Calculated properties

Formula	Space group	Functional	Result
Zr4ZnGa3	Pmm2	DFT-r2SCAN	Zn–Ga nearest-neighbor distance 2.50 Å; Ga–Ga nearest-neighbor distance 2.52 Å; Zr–Ga nearest-neighbor distance 2.81 Å; Zr–Zn nearest-neighbor distance 2.82 Å
LaYNi2Si2	P-3m1	DFT-r2SCAN	Ni–Si nearest-neighbor distance 2.30 Å; Y–Ni nearest-neighbor distance 3.04 Å; La–Si nearest-neighbor distance 3.19 Å